r2SCAN+SOC predicts that Mg3Hf2TiN6 (C2/m) (remark: The undoped crystal's own electrons and holes change the coefficient by 10 μV/K or more up to 10¹⁸ per cm³ at 900 K, and the second set's often at heavier doping and lower temperature too. Those values hang on the gap, and on giving electrons and holes the same relaxation time. r2SCAN usually makes a gap too narrow. HSE06 gives these bands a gap of 1.73 eV) has a undoped Seebeck coefficient (best conducting, 600 K) of -353 μV/K, a undoped Seebeck coefficient (best conducting, 900 K) of -254 μV/K, a undoped Seebeck coefficient (second, 600 K) of -194 μV/K, a undoped Seebeck coefficient (second, 900 K) of -151 μV/K, a undoped Seebeck coefficient (third, 600 K) of -117 μV/K and a undoped Seebeck coefficient (third, 900 K) of -68 μV/K.